Calculated properties

BaZr(BO$_{3}$)$_{2}$ (space group #167) by G₀W₀@r2SCAN => calculated difference between the direct and fundamental G0W0 band gaps without excitonic effects 0.00 eV
LaV$_{3}$O$_{9}$ (space group #11) by Boltzmann equation in r2SCAN => proportion of κ$_{L}$ due to wave-like phonon tunnelling at 300 K (Boltzmann equation, r2SCAN) 19.03 %, lattice thermal conductivity anisotropy κ$_{max}$/κ$_{min}$ at 300 K (r2SCAN) 1.88, minimum over directions of the r2SCAN lattice thermal conductivity (LTC) at 300 K 1.49 W m-1 K-1, mean fractional phonon linewidth ⟨Γ/ω⟩ at T = 300 K from r²SCAN 3.0 %, isotropic average of the lattice thermal conductivity tensor at 300 K (Boltzmann transport, r2SCAN meta-GGA) 2.12 W m-1 K-1
AgHg$_{2}$BSe$_{4}$ (102) (space group #82) by r2SCAN => E$_{surf}$ 0.2 J/m2
Sr3Ni4In4 (space group I-43m), (110) surface, no spin by PBEsol => WF 2.6 eV
Y$_{3}$Si$_{2}$ (space group #127) by r2SCAN => cell volume per atom 24 A^3/atom
Zr4BN3 (space group R-3m) by r2SCAN => ρ 6.82 g/cm³, energy relative to competing phases 87 meV atom⁻¹, atomisation energy per atom 7.01 eV/atom, total density of states (TDOS) at E$_{F}$ 0.26 per eV per atom
Nd$_{2}$Mn$_{3}$Cu$_{9}$As$_{7}$ (space group #174) by Meep, on r2SCAN => wire-grid polarizer extinction ratio at 193 nm 23.3 dB, wire-grid transmittance T at λ = 193 nm 31 %
BiMnAlO5 (space group Pbam), (100) surface by r2SCAN+U => E$_{surf}$ 1.0 J/m2
CaIrSn$_{2}$ (space group #63) by the Boltzmann equation for a metal (r2SCAN, scaled by Ziman's formula, with PBEsol's spin-orbit correction) => phonon-limited resistivity at 77 K from the Ziman formula (r2SCAN, including any spin-orbit correction) 4.96 μΩ cm
OsAl$_{2}$ (space group #139) by r2SCAN with independent particles and HSE06's gap, at long wavelengths => long-wavelength birefringence in the independent-particle approximation 0.124, static refractive index in the independent-particle approximation 3.65
Ca$_{3}$VN$_{3}$ (space group #63) by r2SCAN => net magnetic moment μ 0.0 μ_B/atom
La(CN$_{2}$)F (space group #63) by r2SCAN+rVV10 => formation energy per atom -1.9 eV/atom
HfZr$_{2}$N$_{4}$ (space group #62), wavelength: 430, thickness: 500, diameter: 20, bias: 1.2, gap: HSE06, bands: semilocal by AMSET (on r2SCAN's bands) => photodiode electron mobility μ$_{n}$ 27.3 cm² V⁻¹ s⁻¹, hole mobility in the photodiode 68.3 cm² V⁻¹ s⁻¹
Bi$_{2}$Ge$_{2}$S$_{5}$ (space group #62) by HSE06 => calculated energy gap 1.6 eV
Sb$_{2}$O$_{2}$Se (110) (space group #139) by r2SCAN (remark: perhaps lowered by a distortion) => E$_{surf}$ 0.0 J/m2
Cu$_{2}$Ga$_{2}$Te$_{3}$S (space group #5) by strained cells' levels (r2SCAN, without spin-orbit coupling) => DP constant for holes 2.2 eV
Na$_{5}$CuI$_{4}$ (space group #139) by r2SCAN+rVV10 => cell volume per atom 32 A^3/atom
LiTlTe (102) (space group #129) by r2SCAN+rVV10 => E$_{surf}$ 0.3 J/m2
Na$_{3}$ScBr$_{6}$ (space group #163) by HSE06 => formation energy per atom -1.8 eV/atom
NdMoO$_{4}$ (space group #15) by HSE06 (remark: 4f levels left out) => calculated smallest direct gap 1.33 eV
Tl$_{2}$MnSnSe$_{4}$ (space group #121) by r2SCAN+rVV10 => highest magnetic moment on any atom 4.32 Bohr magnetons, magnetisation μ$_{0M}$ 0.00 T, energetic preference for ferromagnetism over the lowest-lying alternative ordering -15 meV per magnetic atom
AgGaTeSe (space group Cc) by r2SCAN+rVV10 => r2SCAN-BTE phonon thermal conductivity at 300 K, maximised over all directions 0.95 W m-1 K-1
Sr$_{3}$Ga$_{8}$ (013) (space group #71) by r2SCAN => E$_{surf}$ 0.8 J/m2
Ge(NH$_{2}$)$_{2}$F$_{2}$ (space group #12) by r2SCAN+D4 => formation energy per atom -1.1 eV/atom